Simulation summary

With DFT (r2SCAN), we obtain for the (100) surface of Fe4AlGeO8 (space group P213) an ionization potential of 4.2 eV.

With DFT (r2SCAN), we obtain for TaSiO4 (space group C2/m, monoclinic) a crystallographic density D_x of 5.27 g cm⁻³, an energy relative to competing phases of 105 meV/atom and a cohesive energy per atom of 6.86 eV atom⁻¹.

Calculations on GaHf3N5 (space group C2/m, monoclinic) with DFT (r2SCAN) yield a total magnetic moment per atom of 0.0 μ_B/atom.

With DFT (r2SCAN), we obtain for Fe3CoCuAl5 (space group Pm, monoclinic) a B_0 of 129 GPa.

With r²SCAN+rVV10, we obtain for Mg2NiP2 (space group I4/mmm, tetragonal) a ΔE_f of -0.5 eV atom⁻¹.

With DFT (r2SCAN), we obtain for ReMn2GeC (space group Cmcm) a total magnetic moment per atom of 0.0 μ_B/atom.

Calculations on ZrTiVMn3(001) (space group P4mm, tetragonal) with DFT (r2SCAN) yield a surface energy per unit area of 1.6 J/m^2.

With r²SCAN+rVV10, we obtain for molybdenum diphosphide (space group Pnnm, orthorhombic) a calculated E_g (direct) of 0.16 eV.

With DFT (r2SCAN), we obtain for Zr2VB2 (space group P4/mbm, tetragonal) a ΔE_f of -0.6 eV atom⁻¹.

Calculations on Fe4CoBe20Al5 (space group I-4, tetragonal) with DFT (PBEsol) yield a B_0 of 157 GPa.

With r²SCAN+rVV10, we obtain for SbAsSe4 (space group C2, monoclinic) a ΔE_f of -0.2 eV atom⁻¹.

With DFT (r2SCAN), we obtain for Sc2Fe3Rh (space group R-3m, rhombohedral) a modulus of rigidity of 70 GPa and an elastic modulus (E) of 178 GPa.

With r²SCAN, by a search for non-collinear orders, we obtain for iron orthotantalate (space group Pmc21, orthorhombic) a net magnetisation with non-collinear spins allowed of 0.00 μB per formula unit.

With DFT (r2SCAN), we obtain for PtAu2O5 (space group Imma, orthorhombic) (non-spin-polarized) a ΔE_f of -0.2 eV atom⁻¹.

Calculations on yttrium zirconate(10-1) (space group Cm, monoclinic) with DFT (r2SCAN) yield a surface energy per unit area of 1.0 J/m^2.

Calculations on GdO (space group Fm-3m) with DFT (r2SCAN) yield a volume of 14 Å^3/atom.

With r²SCAN+rVV10, we obtain for HgAlSiSb3 (space group Pm) a total magnetic moment per atom of 0.0 μ_B/atom.

Calculations on Mg3Pt5F24 (space group R-3, rhombohedral) with DFT (r2SCAN) yield a maximum on-site magnetic moment of 1.21 μB, a magnetization of 0.06 T and an energy advantage of parallel spin alignment over the best alternative arrangement of 2.6 meV per magnetic atom.

Calculations on MnGeBO5 (space group P21/m, monoclinic) with r²SCAN+U yield a crystallographic density D_x of 4.76 g cm⁻³ and an energy relative to competing phases of 64 meV/atom.

Calculations on Ti2Co3CuGa2 (space group Pn-3m, cubic) with DFT (PBEsol) yield a total magnetic moment per atom of 0.2 μ_B/atom.

Calculations on Cd2Ga3P3Se2 (space group Imm2, orthorhombic) (non-spin-polarized) with r²SCAN+rVV10 yield a crystallographic density D_x of 4.96 g cm⁻³ and a cohesive energy per atom of 3.33 eV atom⁻¹.

With DFT (r2SCAN), we obtain for Pt2Au2ZrO5 (space group Pmn21, orthorhombic) a calculated energy band gap of 0.0 eV.

Calculations on ordered Cs0.75Na0.25Au (space group I-43m, cubic) with DFT (r2SCAN) yield a volume of 37 Å^3/atom.

With r²SCAN+rVV10, we obtain for Ti2O3(SO4) (space group C2/c, monoclinic) a total magnetic moment per atom of 0.0 μ_B/atom.